Relaxed structures from a DFT study of an O vacancy near the interface of Hf0.5Zr0.5O2/SiO2 on Si(001)

They can include metastable forms and reference structures, such as a clean host or a free molecule. Learned potentials proposed many of the starting structures, and made any amorphous part.

A periodic cell (H8Hf34O259Si244Zr32, charge +1, net moment 1 μB), relaxed in HSE06:
577
Lattice="10.8885 10.8885 0 -10.8885 10.8885 0 1.0861 -0.355 38.0228" pbc="T T T"
O -2.561 8.106 0.217
O -8.029 13.611 0.163
O 2.859 13.605 0.167
O -2.566 18.994 0.22
Si -1.418 9.259 0.275
Si -6.849 14.73 0.306
Si 4.034 14.73 0.299
Si -1.425 20.148 0.267
Si 1.604 1.719 0.43
Si 2.02 7.052 0.384
Si -6.781 9.38 0.435
Si 1.607 12.6 0.445
Si 2.007 17.933 0.382
Si -3.676 6.965 0.509
Si 4.115 9.39 0.451
Si -3.686 17.86 0.524
Si -1.705 3.569 0.629
Si -3.383 12.67 0.614
Si 7.509 12.682 0.593
Si -1.712 14.451 0.647
Si 0.253 8.143 1.557
Si -8.053 10.936 1.633
Si 0.246 19.033 1.553
Si 3.033 5.458 1.73
Si -2.396 10.893 1.738
Si 2.839 10.937 1.651
Si 8.486 10.899 1.724
Si -5.214 13.665 1.687
Si 5.675 13.667 1.675
Si 3.028 16.343 1.726
Si -2.569 5.382 1.815
Si -5.248 8.187 1.754
Si 5.639 8.193 1.774
Si -2.577 16.27 1.823
Si 0.109 2.757 1.863
Si 0.108 13.642 1.871
Si -1.094 6.793 3.008
Si -9.359 9.531 3.007
Si 1.531 9.529 3.016
Si -6.617 12.261 2.996
Si 4.278 12.269 3
Si -1.098 17.683 3.009
Si 1.563 4.157 3.078
Si -6.545 6.798 3.131
Si 4.343 6.798 3.145
Si -3.852 9.563 3.06
Si 7.039 9.574 3.066
Si 1.563 15.044 3.081
Si -1.102 1.291 3.199
Si -3.96 4.108 3.168
Si -1.098 12.176 3.211
Si -3.963 14.996 3.181
Si -2.536 2.709 4.444
Si -7.974 8.189 4.391
Si -2.479 8.161 4.382
Si 2.913 8.189 4.403
Si -5.255 10.912 4.396
Si 5.636 10.919 4.403
Si -7.959 13.627 4.39
Si 2.932 13.631 4.394
Si -2.478 19.055 4.384
Si -5.242 5.468 4.541
Si 0.217 5.488 4.452
Si -10.629 10.837 4.503
Si 0.262 10.834 4.513
Si -2.536 13.594 4.451
Si 0.218 16.378 4.451
Si -5.245 16.356 4.555
Si -1.156 4.095 5.782
Si 4.251 4.081 5.816
Si -3.831 6.835 5.811
Si 1.566 6.846 5.795
Si 7.06 6.839 5.816
Si -6.602 9.542 5.769
Si -1.152 9.497 5.806
Si 4.286 9.547 5.774
Si -3.905 12.25 5.791
Si -9.283 12.262 5.796
Si 1.609 12.262 5.801
Si 6.986 12.26 5.793
Si -1.152 14.982 5.783
Si 4.258 14.976 5.811
Si 1.573 17.736 5.788
Si -1.148 20.39 5.805
Si 0.213 2.732 7.139
Si 2.909 5.473 7.147
Si -5.226 8.191 7.144
Si 5.663 8.196 7.148
Si -2.525 10.885 7.125
Si 8.369 10.895 7.122
Si -5.249 13.618 7.149
Si 0.217 13.621 7.143
Si 2.92 16.368 7.142
Si -2.498 5.453 7.174
Si 0.203 8.162 7.179
Si -7.935 10.908 7.166
Si 2.953 10.911 7.175
Si 5.64 13.627 7.152
Si -2.492 16.34 7.173
Si 0.213 19.053 7.172
Si -1.171 1.372 8.486
Si -3.89 4.092 8.512
Si 1.554 4.12 8.5
Si -6.592 6.819 8.505
Si -1.154 6.815 8.549
Si 4.295 6.812 8.497
Si -9.316 9.537 8.508
Si -3.862 9.544 8.51
Si 1.567 9.535 8.511
Si 7.029 9.56 8.505
Si -6.575 12.269 8.531
Si -1.172 12.253 8.482
Si 4.314 12.278 8.534
Si -3.885 14.973 8.504
Si 1.574 15.01 8.492
Si -1.139 17.702 8.541
Si 2.949 2.787 9.841
Si 0.164 10.876 9.843
Si 11.061 10.88 9.838
Si 5.65 5.448 9.865
Si -5.241 5.457 9.879
Si 0.201 5.451 9.892
Si -7.933 8.195 9.872
Si -2.53 8.183 9.902
Si 2.95 8.183 9.863
Si 8.372 8.192 9.875
Si -5.195 10.91 9.873
Si 5.698 10.927 9.874
Si -2.537 13.599 9.863
Si 8.351 13.608 9.867
Si 2.954 13.682 9.854
Si 0.23 16.342 9.881
Si 1.561 1.39 11.089
Si 1.559 12.275 11.087
Si -1.211 4.104 11.212
Si 1.576 6.828 11.221
Si 6.994 6.829 11.207
Si 4.356 9.544 11.189
Si -6.537 9.552 11.217
Si -1.171 14.976 11.178
Si 1.589 17.724 11.229
Si 4.313 4.105 11.27
Si -3.913 6.827 11.251
Si -1.191 9.552 11.284
Si 9.705 9.553 11.268
Si -3.862 12.239 11.288
Si 7.027 12.262 11.298
Si 4.317 15.006 11.29
Si 0.174 2.677 12.44
Si -7.919 10.995 12.429
Si 2.97 10.974 12.402
Si 0.177 13.55 12.455
Si -2.51 16.369 12.524
Si -2.561 5.473 12.604
Si 2.954 5.514 12.598
Si 0.218 8.186 12.585
Si 5.683 8.194 12.617
Si -5.224 13.599 12.647
Si 2.966 16.423 12.623
Si 0.224 19.088 12.585
Si -5.224 8.201 12.662
Si -2.568 10.862 12.727
Si 8.334 10.866 12.704
Si 5.684 13.634 12.678
Si 1.53 4.051 13.728
Si 1.541 14.942 13.724
Si -9.235 9.64 13.765
Si 1.672 9.612 13.752
Si -1.163 6.842 13.941
Si 4.283 12.203 13.923
Si 9.776 12.248 13.928
Si -3.824 14.998 13.919
Si -1.148 17.719 13.922
Si 4.245 6.93 14.012
Si -6.625 12.221 13.977
Si -1.103 12.221 13.958
Si -6.664 6.953 14.08
Si 6.996 9.496 14.145
Si 6.999 15.028 14.071
Si -3.908 9.498 14.187
Si 2.61 2.549 15.13
Si 0.049 5.211 15.069
Si 5.89 5.728 15.147
Si 2.644 13.415 15.072
Si 0.047 16.085 15.066
Si 0.538 0.233 15.168
Si -2.154 2.992 15.221
Si 3.281 8.771 15.221
Si 5.092 10.405 15.235
Si 0.58 11.091 15.177
Si -2.165 13.888 15.194
Si -5.048 5.812 15.339
Si -7.68 8.784 15.277
Si -5.83 10.404 15.283
Si 8.21 7.837 15.434
Si -2.644 7.871 15.488
O 1.573 12.31 15.614
O 1.557 1.412 15.675
O -1.041 4.117 15.676
O 7.041 6.745 15.7
O -1.056 15.007 15.684
O -3.818 6.785 15.785
H 0.839 5.827 16.157
H 0.814 16.719 16.163
O 3.053 3.412 16.435
O 3.114 14.203 16.415
O 5.212 5.159 16.504
O -2.765 13.186 16.545
O 0.199 21.145 16.534
O 0.355 10.279 16.587
H 5.378 10.832 16.635
O 8.26 13.115 16.591
O 2.499 8.641 16.691
H -5.535 10.837 16.679
O 2.344 19.529 16.721
O 5.095 16.397 16.762
O -1.966 8.123 16.975
O -2.076 18.914 16.993
Si 1.164 20.307 17.543
Si 1.322 9.385 17.55
O 6.636 14.654 17.83
Si 2.73 3.551 18.008
O -0.785 5.987 18.033
Si 7.962 13.754 18.046
Si 2.677 14.274 17.965
Si -5.4 15.674 18.026
Si -2.95 13.634 18.082
O 1.169 14.922 18.094
Si 5.379 15.621 18.138
O -0.817 16.799 18.056
O 1.218 4.156 18.206
Si -1.084 7.565 18.226
O -4.282 14.538 18.169
Si -1.162 18.358 18.191
O 0.343 8.322 18.27
O 0.16 19.26 18.339
O -1.525 3.548 18.535
O -1.538 14.334 18.536
O 4.01 4.411 18.618
O -9.013 10.402 18.609
O 2.692 12.806 18.604
O -8.092 12.942 18.602
O 3.931 15.065 18.643
Si -0.278 4.604 18.716
O 6.301 6.048 18.738
O 2.052 10.27 18.694
Si -0.281 15.373 18.68
O -3.335 12.398 19.013
O 7.43 12.664 19.099
O -4.943 5.633 19.359
Si -8.784 11.77 19.448
Si 2.101 11.649 19.543
O -1.878 7.77 19.657
O -2.176 18.34 19.71
O 0.654 1.462 19.903
O 6.719 10.238 19.889
O 0.575 12.1 19.893
O -4.252 10.115 19.981
Si -3.606 17.148 19.981
Si 7.613 11.566 20.244
O -0.125 4.859 20.299
O 9.214 11.277 20.285
Si -3.342 11.43 20.294
O -0.082 15.636 20.252
O -1.759 11.059 20.467
O -2.938 15.912 20.723
O -7.905 11.483 20.761
Si -4.489 5.241 20.864
O 2.96 11.502 20.897
Si -0.46 1.153 21.002
O 6.435 7.101 21.046
Si -0.501 11.859 21.046
O -3.046 4.582 21.126
Si -1.679 8.026 21.251
Hf -4.876 8.819 21.311
Hf 6.026 9.122 21.33
Si -1.709 18.94 21.372
O -0.481 19.876 21.405
O 5.296 15.112 21.508
O -4.485 6.708 21.568
O -0.436 8.907 21.58
O 3.5 5.766 21.719
O 7.219 12.012 21.734
O -3.772 12.098 21.696
O 3.226 16.685 21.703
O 3.943 3.125 21.758
O -6.734 8.268 21.82
O -0.909 13.266 21.828
Zr -1.22 15.292 21.765
O -0.863 2.493 21.874
Zr -1.155 4.56 21.886
O 4.264 8.313 21.994
O 1.688 7.685 22.13
O -3 8.638 22.062
O 7.873 8.749 22.099
O 1.579 18.68 22.113
O -1.572 6.642 22.15
O 2.875 14.082 22.213
O -1.495 17.555 22.223
O 0.131 0.348 22.287
O 0.15 11.14 22.346
Si 3.896 15.316 22.252
Si 4.273 4.524 22.436
Si 3.155 7.193 22.396
Si 3.036 18.14 22.364
Hf -7.594 12.212 22.545
O -5.365 10.222 22.64
O 5.249 10.506 22.634
Hf 3.232 11.942 22.81
O 5.745 5.09 22.905
Zr 0.788 20.254 23.033
Zr 7.343 6.531 23.135
Zr 0.773 9.188 23.116
O 0.239 15.631 23.107
O -8.237 10.147 23.236
O 0.357 4.82 23.333
O 2.615 9.99 23.326
O 1.712 2.199 23.36
Zr -3.334 6.714 23.421
Hf -4.202 11.664 23.618
Hf 6.6 11.82 23.617
O 4.932 12.945 23.645
O -5.897 12.682 23.707
O 1.624 12.713 23.717
O -2.341 15.676 23.762
Hf -0.394 1.649 23.907
O -4.451 5.084 23.901
O 3.809 15.569 23.898
O 3.626 4.51 23.968
O -2.065 4.954 24.028
Hf -0.387 12.371 23.952
O 3.308 18.194 24.036
O 3.377 7.186 24.084
O 5.861 7.617 24.071
O -5.046 7.653 24.115
O -2.401 12.765 24.07
O 8.472 12.948 24.075
Zr 4.462 9.215 24.168
Zr -6.488 9.303 24.188
Hf 1.805 14.75 24.156
Hf 1.773 3.941 24.514
Zr -0.584 17.072 24.483
O 0.495 18.857 24.588
O 0.648 7.831 24.69
O -2.345 18.269 24.679
Zr -0.521 6.126 24.848
O -0.204 10.611 24.809
O 10.754 10.766 24.756
O -2.173 7.528 24.887
O 6.268 10.193 24.876
Hf 5.102 5.861 24.969
O -4.672 10.153 25.016
O 3.731 11.277 25.116
Zr 7.492 14.576 25.093
Hf 5.003 16.88 25.061
Zr -3.225 14.372 25.189
O -7.179 11.2 25.253
O 0.093 13.938 25.254
O 1.279 16.468 25.259
O 0.18 2.912 25.399
O -5.169 14.824 25.448
O 6.579 12.617 25.589
O 1.287 5.53 25.708
O -4.209 12.511 25.66
Zr -6.303 13.033 25.78
Zr 4.515 13.146 25.777
O 2.666 13.973 25.877
O 5.554 14.962 26.007
Hf 2.05 18.215 25.985
O 2.737 2.934 26.062
Hf 2.215 7.345 26.075
O -7.21 8.738 26.071
O 3.73 8.815 26.069
O 6.682 6.2 26.435
O -4.219 6.301 26.404
O 8.604 9.794 26.425
O -1.114 16.935 26.412
O 3.824 6.02 26.509
O 3.635 16.96 26.54
O -2.251 9.776 26.645
O -1.194 5.991 26.693
Hf 8.283 7.601 26.682
Hf 10.536 10.386 26.796
Zr 6.848 10.673 26.776
Hf -2.618 7.616 26.904
O 1.283 9.117 26.934
Hf -0.346 10.457 26.867
Zr -4.057 10.669 26.894
O 1.477 11.684 26.925
O 1.325 19.999 26.929
O 1.48 0.706 27.012
O -2.927 3.77 26.99
Zr -7.824 10.43 27.02
Zr 3.039 10.5 26.974
Hf 0.916 13.61 27.145
O -2.896 14.622 27.074
O 9.941 12.286 27.215
O -0.935 12.384 27.161
Hf 0.955 2.619 27.369
O -6.081 11.758 27.444
O 4.686 11.831 27.4
O 6.536 8.84 27.591
O -4.349 8.79 27.663
O -0.862 18.948 27.824
Zr 6.467 15.832 27.981
O 1.593 17.574 27.991
O 2.061 6.933 28.134
O -0.908 7.887 28.128
Zr -4.221 15.945 28.126
O 7.248 12.024 28.238
O -0.443 14.867 28.187
O -0.509 3.904 28.287
O -3.541 12.061 28.307
O -5.834 14.562 28.293
O 2.284 3.765 28.442
O 2.27 14.562 28.352
Zr 3.432 5.456 28.54
Hf 8.849 13.389 28.451
O 4.879 14.583 28.535
Zr 3.284 16.314 28.516
Hf -0.676 16.875 28.504
O -2.65 17.143 28.543
Hf -1.923 13.423 28.579
O -2.913 6.194 28.657
Hf -0.973 5.844 28.857
O -5.773 6.402 28.896
O 2.784 9.735 28.943
O -0.245 10.309 28.939
O 10.623 10.333 28.93
O 5.278 6.428 28.954
O -8.093 9.628 29.01
Zr 0.825 19.477 29.044
Zr 0.85 8.486 29.053
Zr -5.217 12.832 29.246
Zr 5.582 12.778 29.276
O 0.953 1.859 29.45
Hf -5.113 8.306 29.485
Hf 5.78 8.412 29.454
O 0.813 12.787 29.488
O 7.272 14.35 29.487
O -3.543 14.381 29.552
O -5.452 10.426 29.698
O 5.395 10.51 29.71
O -7.093 12.407 29.946
O 3.704 12.402 29.962
O 0.083 17.918 30.107
O 0.222 6.887 30.176
Hf 2.402 2.952 30.328
O 9.262 12.765 30.336
Hf 2.304 13.839 30.285
O 3.056 5.048 30.446
O -1.677 12.659 30.413
O 2.732 15.997 30.384
O -3.509 8.198 30.483
O 7.369 8.244 30.457
Hf -7.215 10.369 30.613
Hf 3.588 10.38 30.605
Zr -0.025 11.337 30.693
Zr 10.883 11.374 30.675
O -1.348 4.673 30.844
O -1.316 15.366 30.885
O -6.436 8.483 31.017
O 4.43 8.512 30.97
O 0.92 9.332 30.965
O 0.866 20.269 30.98
O -5.036 13.414 31.336
O 5.86 13.352 31.334
Zr 7.919 14.131 31.49
Zr -2.943 14.131 31.575
O 1.989 0.88 31.672
O 1.075 3.732 31.702
O 1.953 11.725 31.683
O 1.098 14.508 31.848
Si -3.16 8.403 32.042
Si 7.706 8.426 32.026
Si -0.296 4.515 32.052
O 3.566 14.328 32.061
Si -0.285 15.313 32.096
O 3.498 3.347 32.203
O -3.825 4.926 32.179
Hf 0.291 7.855 32.24
O -3.799 15.844 32.194
Hf 0.25 18.741 32.208
O 2.428 7.212 32.321
O -1.692 7.847 32.267
O 2.401 18.103 32.327
O -1.731 18.746 32.286
O -3.402 9.945 32.432
O 7.472 9.974 32.402
O -0.992 10.968 32.421
O 9.885 11.011 32.378
Zr 2.55 5.193 32.555
Si -6.039 13.474 32.618
Si 4.832 13.501 32.59
Zr 2.523 16.075 32.551
O 0.348 16.692 32.636
O 0.359 5.823 32.718
O 7.829 12.612 32.731
O -7.68 9.844 32.765
O 3.224 9.851 32.786
O -3.076 12.579 32.782
O -4.351 7.59 32.875
O 6.505 7.615 32.853
Hf 4.081 7.969 33.038
Si 8.414 11.147 33.029
O -6.595 11.979 32.96
O 4.225 12.042 32.975
O 4.748 5.965 33.054
Hf -6.836 7.958 33.056
Si -2.465 11.12 33.064
Si -8.122 11.371 33.07
Si 2.736 11.368 33.087
O 4.744 16.859 33.056
O -1.074 3.592 33.167
Si -4.496 5.947 33.206
Si 6.393 5.964 33.208
O -1.086 14.463 33.255
O 5.413 14.209 33.937
O 0.316 8.703 34.023
O -5.434 14.183 33.952
O 0.286 19.575 34.005
O 1.945 0.79 34.387
O 1.913 11.677 34.403
O 2.461 5.238 34.502
O 2.42 16.122 34.498
O -3.68 5.825 34.61
O 8.262 10.96 34.646
O -3.699 16.745 34.621
O -2.616 10.936 34.684
Si -0.873 3.436 34.828
O 3.428 7.65 34.889
Si -0.888 14.316 34.906
O 3.399 18.528 34.907
O 0.65 2.883 35.179
O 0.638 13.768 35.244
O -1.61 7.452 35.337
O 8.824 13.387 35.34
O -1.633 18.345 35.345
O 3.507 2.526 35.426
O -1.237 4.903 35.384
O -2.075 13.371 35.414
O 3.491 13.411 35.434
O -1.268 15.789 35.441
Si 1.979 1.944 35.539
Si 2.469 6.489 35.532
Si -0.122 8.136 35.461
Si -5.758 13.671 35.484
Si 5.113 13.682 35.469
Si 2.435 17.366 35.536
Si -0.143 19.024 35.451
Si -2.385 6.051 35.577
O -4.675 12.447 35.63
O 6.218 12.475 35.596
Si 1.967 12.821 35.564
Si -2.409 16.949 35.6
Si -3.066 12.113 35.695
Si 7.826 12.143 35.658
O 0.959 6.993 35.825
O 0.928 17.875 35.825
O -0.075 9.217 36.7
O -5.435 14.678 36.724
O 5.436 14.682 36.715
O -0.088 20.107 36.69
O 1.893 1.246 36.996
O 2.904 5.923 36.988
O 1.901 12.107 37.014
O 2.872 16.799 36.992
O -3.005 5.996 37.073
O -3.042 16.905 37.091
H -5.054 9.598 37.244
O -2.749 11.658 37.199
O 8.154 11.699 37.162
H -0.147 3.634 37.318
H 5.85 9.614 37.267
H -0.15 14.525 37.341
O -6.78 7.894 37.984
O 4.117 7.909 37.991
